Sc5Ni2Sn (space group I4/mcm) was studied in DFT (r2SCAN), where its formation energy equals -0.47 eV per atom. Within DFT (r2SCAN), Li4LaBi2 (space group P42/mnm) is found to have a nearest neighbours (Li–Bi) of 2.84 Å and a nearest neighbours (La–Bi) of 3.43 Å. Ag2HgSiS4 (space group I-42m) was studied in r2SCAN shifted to the HSE06 gap, where its refractive index at 589 nm (across c) equals 2.77 and its refractive index at 589 nm (along c) equals 2.81. Within DFT (r2SCAN), SrLuSi4N7 (space group P63mc) is found to have an energy above hull of 0.0 meV/atom, a cohesive energy of 5.98 eV/atom and a density of 5.22 g/cm³. C11H12N4 (space group P-1) was studied in r2SCAN+rVV10, where its elastic constant (C11) equals 19.4 GPa, its elastic constant (C12) equals 8.0 GPa, its elastic constant (C13) equals 2.9 GPa, its elastic constant (C22) equals 30.8 GPa, its elastic constant (C23) equals 8.4 GPa and its elastic constant (C33) equals 26.5 GPa. Within DFT (r2SCAN), NbVCr (space group Imma) (remark: metallic, and in good metals electrons carry most of the heat) is found to have a bulk over shear modulus of 2.43, a longitudinal sound speed of 6.43 km/s, a transverse sound speed of 3.32 km/s, a mean sound speed of 3.71 km/s, a Debye temperature of 454 K and a minimum lattice thermal conductivity of 1.2 W/(m K). Within DFT (r2SCAN), VMoN2 (space group P63/mmc) is found to have a log moment slope with log volume of 4.38 and a hydrostatic bulk modulus of 288 GPa. Within DFT (r2SCAN), Pt3AuB (space group R-3m) is found to have a bulk modulus of 214 GPa.